urea (CH₄ON₂) by derived from diffusion Monte Carlo on cohesion (with LDA's fixed nodes) and from the RPA on formation and cohesion (on r²SCAN's orbitals) → RPA underestimation of the cohesive energy 0.22 eV atom⁻¹
Gd₃GaO₆ [Cmc2₁] by r2SCAN meta-GGA (remark: the magnetic order is undecided) → maximum local moment m_max 6.86 μ_B, saturation magnetic polarisation Js 0.00 T, energy by which FM order is favored over the best competing order -3 meV per magnetic atom